Calculated properties

| crystal | symmetry | case | method | remark | result |
|---|---|---|---|---|---|
| reaction Co(Me-amd)2(g) → Co(s) + 7/2 C(s) + 2 N2(g) + 9/2 CH4(g) | - | Me-amd: N,N'-dimethylacetamidinate | rev-vdW-DF2 | this method missed its lab check, putting depositions too far uphill | ZPE-uncorrected reaction energy (electronic energies only) -3.82 eV; thermodynamic driving force as ΔG of reaction at 200 °C, each gas at 1 bar -7.50 eV; thermodynamic driving force as ΔG of reaction at 300 °C, each gas at 1 bar -8.17 eV; thermodynamic driving force as ΔG of reaction at 400 °C, each gas at 1 bar -8.82 eV |
| gaseous WO(NMe2) | - | name: (dimethylamido)oxotungsten | binary-encounter-Bethe (BEB) theory on G0W0 levels//ωB97X-D3(BJ) | not checked against measurements | total electron ionization cross section at 8 eV 0.0398 Å²; total electron ionization cross section at 10 eV 0.650 Å²; total electron ionization cross section at 12 eV 1.54 Å²; total electron ionization cross section at 15 eV 3.36 Å²; total electron ionization cross section at 20 eV 6.71 Å²; total electron ionization cross section at 30 eV 11.3 Å² |
| gas-phase ligand-exchange reaction Ta(CH₃)₃Cl₂ + SiH₃N(CH₃)₂ → Ta(N(CH₃)₂)(CH₃)₂Cl₂ + SiH₃CH₃ | - | - | ωB97X-D3(BJ) | - | activation entropy at 298 K and 1 bar relative to the separated reactants on the singlet surface -240.9 J/(mol K); zero-point vibrational energy contribution to the enthalpy of activation from separated reactants along the singlet path 20.6 kJ/mol |
| 4H-silicon carbide | - | S_{Si}, 4H polytype, charge -1, spin 1/2, on the quasi-cubic site of Si, about Cs symmetry, nucleus: C with 4 Si at 1.88 to 1.89 Å, 2.96 Å from the atom with the most spin, mean of 2 alike | DD-PBE0 on HSE06 geometries | - | ¹³C Fermi contact term a 20.7 MHz; b(¹³C) (where A∥ = a + 2b) 0.30 MHz; Voronoi spin population of the atom 0.012 electrons |
| ordered Hf₀.₅Zr₀.₅O₂ | Pc | Ti_{Hf}, total spin moment of 1 μB in the -1 charge state and 2 μB in the -2 charge state | HSE | the host also self-traps holes; such energies were too low in their lab check | Eem^vert (h⁺ capture, initial q = -2) 4.16 eV |
| alpha-AlF3 | R-3c | interstitial Ag | DD-RSH-CAM | a lower state may be missing; less sure for a partly filled d or f shell; the carriers may be the host's own; a charge may not be stable; the host's gap may be too wide; this method missed its lab check | transition level ε(+3/+2) measured from the VBM 0.74 eV; transition level ε(+3/+2) measured down from the CBM 14.78 eV; transition level ε(+2/+1) measured from the VBM 3.98 eV; transition level ε(+2/+1) measured down from the CBM 11.55 eV |
| HfC | Fm-3m | dissolved Cd, rich limits set by the pure elements or spontaneous vacancies, ignoring other compounds | RPBE on r2SCAN geometries | not checked against measurements | equilibrium interstitial diffusion activation energy Q in the Hf-rich limit, measured from its lowest-energy site 7.16 eV; equilibrium interstitial diffusion activation energy Q in the C-rich limit, measured from its lowest-energy site 6.87 eV |
| α-quartz germanium dioxide | - | vanadium replacing germanium | r2SCAN with HSE06 band edges | this method missed its lab check | max. stable charge state q 1 e; lowest stable charge state -1 e |
| Pt₂Si (diplatinum silicide) | I4/mmm | freestanding 0.92-nm-diameter nanowire oriented along the [110] direction, 24-atom Pt₁₆Si₈ repeat unit | r²SCAN | - | average bond length change upon relaxation from the ideal cut -1.2 %; maximum transverse internuclear separation d_max in the wire 8.2 Å |
| bare Al(111) | - | F atom (in F4W; bonded to W, and to Al of the surface; one of 3 alike) of the adsorbed product of the step WF5* → WF4* + F* (earlier: WF6 dissociates at its bond to F), coverage 0.91 per nm² | r2SCAN on r2SCAN+rVV10 geometries | not fully relaxed in its magnetic state; may be in another magnetic state; the product may have lower forms | ground-state Bader charge of F -0.82 e; Q_Bader of F (final state, incl. core-hole charge) -0.10 e; increase in the adsorbate's Bader electron population with the core hole (an overestimate of the charge transfer) 0.58; CLS_max − CLS_min for F 1s over like atoms (initial state) 0.42 eV |
| aqueous Si–Si bond cleavage in SiH₂(OH)-SiH₃ (a cluster model of silicon) by H2O with the assistance of NH₃ | - | 3 additional explicit water molecules, 1 M etchant, associative mechanism | LC-ωPBE-D3(BJ)/SMD//B3LYP-D4 | this method missed its lab check | relative Gibbs energy of the post-reaction complex (25 °C, separated reactants as zero) -79.0 kJ/mol |
| adsorbed Fe cluster of size n = 3 on an isolated MoS₂ monolayer with a 1/16 fraction of S vacancies in its top S plane | - | lowest-energy flat-lying configuration | r2SCAN+rVV10 | - | closest Fe···Fe contact within the cluster 2.28 Å; distance to the nearest surface S atom 2.25 Å; Bader net charge on the supported cluster (positive = electron-deficient) 1.14 e; total Hirshfeld spin moment of the cluster 8.2 μB; cluster adhesion energy referenced to the unrelaxed gas-phase cluster in its supported shape (positive means bound) 5.77 eV |
| Ta₄N₅ | I4/m | interstitial germanium (Geᵢ) diffusion | optB86b-vdW on r2SCAN geometries | not checked against measurements; a lower path may be missing | migration barrier Em (∥ [001]) 3.64 eV; upper bound on the migration barrier for three-dimensional diffusion 4.72 eV; dissolution energy of Ge at the rate-limiting saddle point (reference: bulk germanium) 8.16 eV |
| otherwise clean GaP(001)-2×4 with mixed dimers | - | reaction C2H5* + H* → C2H6(g) (recombinative desorption) at the two atoms of one dimer (Ga-C2H5 and P-H), lateral cell size 2.36 nm² | transition-state theory on r2SCAN+rVV10 | this method missed its lab check on barriers; a higher saddle may lie on the way; the surface rearranged as it relaxed | log₁₀ k at 400 °C (barrier crossing, k in s⁻¹) 1.9; log₁₀ k at 550 °C (barrier crossing, k in s⁻¹) 3.9; log₁₀ k at 700 °C (barrier crossing, k in s⁻¹) 5.3 |
| HfO₂ (hafnium oxide) | Pca2₁ | (C_{O}–Si_{Hf}) defect complex, charge +1, spin 1/2, on the O site with 4 Hf at a mean 2.18 Å, about C1 symmetry, nucleus: O with 1 C at 1.43 Å and 3 Hf at 2.13 to 2.36 Å, 1.43 Å from the atom with the most spin | DD-PBE0 on HSE06 geometries | the electron may be partly the host's own | ¹⁷O Fermi contact term -7.99 MHz; axial component of the ¹⁷O hyperfine tensor, (A∥ − A_iso)/2 -15.0 MHz; electric quadrupole interaction constant eQV_zz/h of O-17 -7.43 MHz; Voronoi spin population of the atom 0.088 electrons |
| a-InGaO (In:Ga = 1:5) | - | Ga atom (bonded to 4 O; 3.32 Å from the defect) at an O vacancy holding one H (charge -1; as H on metal; the missing O was bonded to 1 In and 2 Ga; nearest metals Ga at 1.8 Å, In at 2.1 Å, Ga at 2.1 Å, Ga at 3.4 Å and Ga at 3.6 Å) | r²SCAN | not checked against measurements; a learned potential made the glass; metals trap two of the electrons, and in HSE06 such forms are almost never as stable as charge +1; without the cell's charged background, about 0.2 eV higher per unit of positive charge; with the core hole its sign may differ | initial-state Ga 1s core-level binding energy shift relative to the Ga average in the defect-free film -0.23 eV; change in the atom's initial-state Ga 1s binding energy on introducing the defect -0.11 eV |
| non-crystalline In–Ga–Zn oxide with [In]:[Ga]:[Zn] = 1:1:2 | - | O atom (neighbours Ga at 1.86 Å (which has 4 O), Zn at 1.97 Å (4 O), Zn at 2.10 Å (4 O), In at 2.39 Å (6 O)), pristine structure from quench run 7, 1 eV line broadening, absolute energy scale set by the measured peak of ZnO | LAK with a full core hole on r2SCAN geometries | such values missed their lab check; a learned potential made the glass | E_onset (O K-edge, σ = 0.25 Mb) 532.58 eV; normalized first moment of the O K-edge XAS spectrum over 528–548 eV 538.35 eV; O K-edge NEXAFS peak position (1st of 2) 534.3 eV; energy of the 2nd of 2 maxima in the oxygen K-edge X-ray absorption spectrum 546.0 eV |
| reaction Mo((CH3)3CN)2(N(CH3)2)2* → Mo((CH3)3CN)2(CH3NCH2)(N(CH3)2)* + H* on Si-terminated tetragonal MoSi2(112) precovered with 2.4 N(CH3)2 per nm² | - | lateral cell area: 1.65 nm² | harmonic transition-state theory on RPBE//rev-vdW-DF2 | may be too fast, as any rise to the separated fragments isn't counted; the reactant is unbound in this method, so this means little | log10(kf/s⁻¹) at 200 °C -15.2; log10(kf/s⁻¹) at 300 °C -10.6; log10(kf/s⁻¹) at 400 °C -7.3 |
| (101)-oriented alpha-cristobalite SiO₂ with 4.9 Q3 Si-OH surface sites per nm² | - | gain peak (mostly the C-H stretch of CH bonded to two C and Hf; the lower in wavenumber of 2 such) in the infrared difference spectrum (after less before, reacting groups only, field normal to the surface, 20 cm-1 line width) of the step O-H* + HfCp2Cl2 → O-Hf(C5H5)2Cl* + HCl, A_cell = 1.6 nm² | r2SCAN+rVV10 | not checked against measurements; the product may have lower forms | IR intensity gained per cell (single-line equivalent at equal height) 4.7 km/mol |
| Si(110) surface with all other sites capped by H | - | band of the Si-H stretch of SiH bonded to three Si (2 modes per cell) beside the reacting site before the step SiH3Cl(g) → SiH3* + Cl* (at two bonded surface atoms (bare Si and bare Si)), A_cell = 1.3 nm² | rev-vdW-DF2 | - | average length of the stretching bonds 1.507 Å |
| MgO (magnesium oxide) | Fm3̄m | (F_{O}–F_{O}) defect complex, charge +1, spin 1/2, about D2h symmetry, nucleus: F with 4 Mg at 2.03 to 2.19 Å, part of the defect, 2.4 Å from the atom with the most spin, mean of 2 alike | r2SCAN on HSE06 geometries | this charge is never the stable one; in a test radical the isotropic part was over 25% off the all-electron value | isotropic ¹⁹F hyperfine coupling constant 1522 MHz; anisotropic ¹⁹F hyperfine constant b (A∥ = a + 2b) 49.1 MHz |
| amorphous InGaZnO4 with 6.9 OH per nm² | - | band of the Ga-O stretch of OH bonded to Ga (the higher in wavenumber of 2 such; one mode per cell) at the reacting site before the step O-H* + O-ZnEt* → (O)2Zn* + C2H6 (earlier: ZnEt2 binds at O-H and loses Et as C2H6), 1.2 nm² cell | GGA-PBEsol | such values missed their lab check in r2SCAN+rVV10; one small patch, and a learned potential made the glass | harmonic vibrational frequency 671 cm-1 |
| diffusion of the pair of substitutional Sb and a vacancy on Si sites along the (101) twin boundary in MnP-type NiSi | - | - | r²SCAN | not checked against measurements | [010] migration barrier 1.40 eV; [1̄01] migration barrier 1.43 eV; lowest-direction migration energy relative to bulk -0.08 eV; migration barrier in the easiest direction minus the bulk's, plus the segregation energy -0.45 eV |
| reaction Rh(Cp)* + O* → Rh(cyclo[CCHCHCHCH])* + OH* on Rh(100) | - | - | harmonic transition-state theory on rev-vdW-DF2 | this method missed its lab check on barriers | log10 of the forward rate constant in s⁻¹ at 200 °C, per site at unit coverages -1.3; log10 of the forward rate constant in s⁻¹ at 300 °C, per site at unit coverages 1.0; log10 of the forward rate constant in s⁻¹ at 400 °C, per site at unit coverages 2.6 |
| amorphous In-Ga-Zn oxide (In:Ga:Zn = 2:3:1) | - | In atom (bonded to 6 O at 2.05 to 2.38 Å), defect-free, quenched sample 5 | HSE06 on r2SCAN geometries | such values missed their lab check, which had only other elements; a learned potential made the glass | ¹¹⁵In C_Q 170 MHz |
| wurtzite ZnO | P63mc | Ga on Zn's site next to a vacancy of O, net spin 0 μB at charge +3 and 1 μB at charge +2, in a metastable form at charge +2 | HISS | one charge is never the lowest (negative U); the pair isn't bound at some charges | offset ΔQ of the potential energy curve minima for charge states +3 and +2 5.71 amu^½ Å; maximum displacement of any atom between the q = +3 and q = +2 geometries 0.39 Å |
| vacant O site in amorphous Ga–Sn oxide (Ga:Sn = 1:1) | - | mean across sites | r²SCAN | a learned potential made the glass; not checked against measurements | minimum one-hop energy barrier for vacancy migration, charge +2 0.69 eV |
| the reaction Ir(Me-amd)(CO)* → Ir(Me-amd)* + CO* on Si-terminated IrSi(011) (axes b < a < c) precovered with 15.3 Si per nm² | - | 1.57 nm² cell, Me-amd: N,N'-dimethylacetamidinate | RPBE//rev-vdW-DF2 | the surface itself rearranges; the layer rearranges into a higher form than its reference, and a lower one may exist; the layer is metastable | reverse activation energy relative to the separately adsorbed products 0.80 eV |
| non-crystalline In–Ga–Zn oxide with [In]:[Ga]:[Zn] = 5:1:6 | - | O atom (bonded to 2 In and 2 Zn; 2.83 Å from the defect) at an O vacancy with one H 3.3 Å away (charge -1; as H on metal; the missing O was bonded to 2 In and 2 Zn; the metals nearest to the vacant site are In at 1.6 Å, Zn at 1.8 Å, Zn at 2.0 Å, Zn at 2.3 Å and Zn at 3.6 Å) | r²SCAN | not checked against measurements; a learned potential made the glass; it may ionize in a larger cell; metals trap two of the electrons, and in HSE06 such forms are almost never as stable as charge +1; without the cell's charged background, about 0.2 eV higher per unit of positive charge; with the core hole its sign may differ | initial-state O 1s core-level binding energy shift relative to the O average in the defect-free film -0.31 eV; change in the atom's initial-state O 1s binding energy on introducing the defect -0.39 eV |
| gaseous Ta(SiMe3)Cl4 | - | name: tetrachloro(trimethylsilyl)tantalum | binary-encounter-Bethe (BEB) theory on G0W0 levels//ωB97X-D3(BJ) | not checked against measurements | total electron ionization cross section at 10 eV 0.158 Å²; total electron ionization cross section at 12 eV 0.882 Å²; total electron ionization cross section at 15 eV 4.64 Å²; total electron ionization cross section at 20 eV 12.7 Å²; total electron ionization cross section at 30 eV 23.0 Å²; total electron ionization cross section at 50 eV 30.6 Å² |
| Si-Si scission of Si(OH)₃-SiH₂PH₂ by OH⁻, aqueous phase, P:Si cluster model | - | 3 additional explicit water molecules, 1 M etchant, associative mechanism | r2SCAN-D4/SMD//B3LYP-D4 | this method missed its lab check | reactant-complex free energy at 25 °C, referenced to the free reactants -23.1 kJ/mol; ΔG at 25 °C from the separated reactants to the first transition state (Si–O bond formation with hydrogen transfer) 32.5 kJ/mol; free energy of intermediate 1 (adduct) at 25 °C with respect to the separated reactants 15.9 kJ/mol; Gibbs energy of the 2nd intermediate with respect to the infinitely separated reactants at 25 °C (bond ruptured, new group attached to the centre) -25.9 kJ/mol; G_rel of the 3rd TS (H transfer, T = 25 °C, zero at separated reactants) -24.0 kJ/mol; relative Gibbs energy of the post-reaction complex (25 °C, separated reactants as zero) -113.2 kJ/mol |
| Re (rhenium) | P6₃/mmc | freestanding 1.05-nm-diameter nanowire oriented along the [101̄0] direction, 28 atoms per unit cell, T = 300 K, transport along the wire axis | r²SCAN | not checked against measurements; magnetic here, unlike the bulk, perhaps spuriously; functionals differ widely on its moments | conductance in the ballistic limit (Fermi energy shifted by -0.2 eV) 6.31 G₀; conductance in the ballistic limit (Fermi energy shifted by -0.1 eV) 5.39 G₀; conductance in the ballistic limit (Fermi energy shifted by +0.1 eV) 5.82 G₀; conductance in the ballistic limit (Fermi energy shifted by +0.2 eV) 6.31 G₀ |